Q: What does DFT-LDA give for In2ZrF6 (indium zirconium fluoride) (P-3m1, trigonal) (-1.2% biaxial strain in the (0001) plane)?
A: The energy difference ΔE with respect to the unstrained lattice is 0.989 meV/atom and the mean biaxial stress (tension positive) is -0.589 GPa.

Task: estimate the rVV10 result for boron nitride (BN) (Fmm2, orthorhombic).
Answer: lowest optical phonon frequency at Γ (imaginary shown as negative) 751.7 cm-1

Q: What does GGA-PBEsol give for As1 Ba2 I1 (R-3m, rhombohedral) (remark: doubtful)?
A: The orientationally averaged effective hole mass (harmonic average) is 1.100 m₀.

Task: estimate the SOGGA11 result for Bi2O2S (P-3m1) (-2% biaxial strain in the (0001) plane).
Answer: lowest optical phonon frequency at Γ (imaginary shown as negative) 73.21 cm-1

Task: estimate the r²SCAN result for Be4CdSSe4 (Imm2).
Answer: K0 75 GPa

Task: estimate the PET-OMAD-S (machine-learned potential) result for ordered Sn0.375Si0.125Ge0.5 (R3m, rhombohedral).
Answer: E_form 0.10 eV per atom

Task: estimate the r²SCAN result for ordered Sn0.5Ge0.2Si0.3 (Imm2, orthorhombic) (-1.6% biaxial strain in the (100) plane).
Answer: lowest optical phonon frequency at Γ (imaginary shown as negative) 31.53 cm-1

Task: estimate the r²SCAN result for intermetallic W3Ta (P4/mmm, tetragonal) (remark: without LO-TO splitting).
Answer: highest Γ-point phonon frequency 218 cm-1

Task: estimate the HSE result for Na2ClBr (P-4m2).
Answer: maximum phonon frequency at Γ (simulation cell) 196.8 cm-1

Q: What does PBEsol on HSE06 bands+SOC give for Sr4S3Se (Pm-3m)?
A: The isotropically averaged electron mobility μe at 300 K is 48.90 cm²/(V s).

Q: What does GGA-PBEsol give for ordered Ta0.125Nb0.875 (P4/mmm, tetragonal)?
A: The K0 is 185 GPa.

Q: What does MACE-MPA-0 (machine-learned potential) give for Cd1 Cl6 Sb1 Tl1 (P312, trigonal) (remark: without LO-TO splitting)?
A: The highest Γ-point phonon frequency is 244 cm-1.

Task: estimate the GGA-PBEsol result for Pb2CdSn2S5 (R-3m) (-1.5% biaxial strain in the (0001) plane).
Answer: volume per atom 23.4 A^3/atom

Q: What does GGA-PBEsol give for KLa2TaS4O2 (P-1)?
A: The CBM effective mass is 0.64 m₀.

Task: estimate the RPA@r²SCAN result for intermetallic MgMoCu2 (P4/mmm, tetragonal) (remark: doubtful: it includes the strain energy of another functional's geometry).
Answer: E_form 0.15 eV per atom

Task: estimate the rVV10 result for Sc2S2Se (R-3m).
Answer: CBM effective mass 0.87 m₀